When V3W5Cu2 (P-1) is calculated with r2SCAN (remark: the magnetic order is undecided), the magnetic moment is 0.0 μB/atom.
We ran r2SCAN on ZnAlN (P1) and found that its magnetic moment is 0.0 μB/atom.
When SmFe4Al8 (P1) is calculated with r2SCAN (remark: 4f moments left out; the magnetic order is undecided), the magnetic moment is 0.0 μB/atom.
When WSbO5 (P1) is calculated with r2SCAN+rVV10, the magnetic moment is 0.0 μB/atom.
We ran HSE06 on CsFeO2 (Pbca) and found that its magnetic moment is 0.0 μB/atom.
When Zr3Be4Si2 (P-62m) is calculated with r2SCAN, the magnetic moment is 0.0 μB/atom.
When CdGa2O2 (P-3m1) is calculated with r2SCAN, the magnetic moment is 0.0 μB/atom.
We ran r2SCAN+rVV10 on Y2FeS4 (Pnma) and found that its magnetic moment is 0.0 μB/atom.
We ran r2SCAN+U on Li2FeO3 (C2/m) and found that its magnetic moment is 0.7 μB/atom.
We ran r2SCAN on Mg6Ti8N9 (P-3m1) and found that its magnetic moment is 0.0 μB/atom.
We ran r2SCAN on VWSn2 (I4mm) (remark: the magnetic order is undecided) and found that its magnetic moment is 0.0 μB/atom.
When LiBa4GaSb4 (P21) is calculated with r2SCAN+rVV10, the magnetic moment is 0.0 μB/atom.
When InTi3N3 (Pmmn) is calculated with r2SCAN, the magnetic moment is 0.0 μB/atom.
We ran r2SCAN on LaHfCoSi (P21/m) and found that its magnetic moment is 0.2 μB/atom.
We ran r2SCAN+rVV10 on VWN3 (Pmc21) and found that its magnetic moment is 0.0 μB/atom.
When SrNbWO6 (P4mm) is calculated with r2SCAN (remark: the magnetic order is undecided), the magnetic moment is 0.0 μB/atom.
We ran r2SCAN on YCo3Ti2N4 (C2/m) (remark: the magnetic order is undecided) and found that its magnetic moment is 0.5 μB/atom.
We ran r2SCAN+rVV10 on tobermorite (Ca5Si6O17·5H2O) (Cm) and found that its magnetic moment is 0.0 μB/atom.
When Ag2Nb2S5 (P21/m) is calculated with r2SCAN+rVV10, the magnetic moment is 0.0 μB/atom.
We ran r2SCAN on Nb2VMn3 (P63/mmc) and found that its magnetic moment is 0.0 μB/atom.
We ran r2SCAN on Sr3Nb2As4 (Pmc21) and found that its magnetic moment is 0.0 μB/atom.
We ran r2SCAN on Ti2TaVN6 (Cmcm) and found that its magnetic moment is 0.0 μB/atom.
We ran r2SCAN on La2NbAg (P-1) (remark: the magnetic order is undecided) and found that its magnetic moment is 0.3 μB/atom.
When Tm2OsTe (P63/mmc) is calculated with PBEsol (remark: 4f moments left out), the magnetic moment is 0.0 μB/atom.